We ran r²SCAN+rVV10 on Mo3MnSe8 (R-3m, #166) (in the Cr3MnSe8 lattice) and found that its net moment is 0.5 μB per atom.
We ran LDA on CdS (P63mc, #186) and found that its hole mass (harmonic mean over directions) is 0.251 m_e. Experimentally, CdS (wurtzite, zincblende) has a hole mass of 0.8 m_e (300 K).
When YMnCoGe2 (I-4m2, #119) is calculated with PBEsol, the volume is 16 Å³ per atom.
When Ba2SrCoSe6 (Fm-3m, #225) is calculated with TM (remark: doubtful: it includes the strain energy of another functional's geometry), the energy of formation is -1.1 eV per atom.